Simulation summary

crystal & system & method & remark & log10 of the first-order rate constant for reaction of the adsorbed species, in s⁻¹, at 250 °C \\
\hline
amorphous Al2O3 with 7.2 OH per nm² & reaction O-H* + MoO2Br2 → O-MoOBr2(OH)*, 1.11 nm² cell, gas at 10 Pa & transition-state theory on rev-vdW-DF2//r2SCAN+rVV10 & this method missed its lab check on sticking probabilities; includes a surface proton's move; one patch of a glass that a learned potential made; the slab has a lower form; with estimated vibrations & 5.6 \\
clean W(110) & reaction Mo(MeCp)(CO)2(NO) → Mo(MeCp)(CO)(NO)* + CO* (Mo(MeCp)(CO)2(NO) = dicarbonyl(methylcyclopentadienyl)(nitrosyl)molybdenum) at a full inhibitor layer of acetylacetone (enol) (bound by Hacac → C5H7O2* + ½ H2; 2.7 per nm²), 1.48 nm² slab cell, gas phase at 10 Pa & transition-state theory on optB88-vdW//r2SCAN+rVV10 & not checked against measurements; from a constrained structure, not a true saddle; the top may be a constrained point on the way into the layer; with estimated vibrations & -13.5 \\
a-SiO2 (4.1 OH/nm²) & reaction O-[C3H9Si]* + Ru(acac)2(CO)2 → O-Ru(acac)(CO)2* + [C3H9Si]acac (Ru(acac)2(CO)2 = bis(acetylacetonato)dicarbonylruthenium) at a full inhibitor layer of (dimethylamino)trimethylsilane (bound by SiMe3(NMe2) + H* → SiC3H9* + C2H7N; 2.8 per nm²), less one molecule per cell,, 1.45 nm² slab cell, gas phase at 10 Pa & transition-state theory on ωB97M-V//r2SCAN+rVV10 & not checked against measurements; a higher saddle may lie on the way; crowded by its periodic images; one patch of a glass that a learned potential made; the slab has a lower form; with estimated vibrations & -15.5 \\
Si(100)-(2×1), with one H on each dimer atom & reaction Ru(tmm)(CO)3 → Ru(tmm)(CO)2* + CO (Ru(tmm)(CO)3 = tricarbonyl(trimethylenemethane)ruthenium) at a full inhibitor layer of butylphosphonic acid (bound by BuPO3H2 + H* → PC4H10O3* + H2; 5.1 per nm²), less one molecule per cell,, 1.18 nm² cell, gas at 10 Pa & transition-state theory on HSE06-D3(BJ)//r2SCAN+rVV10 & not checked against measurements; from a constrained structure, not a true saddle; with estimated vibrations & -46.4 \\